DFT results

Formula & Space group & Functional & ΔHf [eV/atom] \\
\hline
monoclinic MgZrSi2O7 & C2 & MACE-MPA-0 (machine-learned potential) & -3.11 \\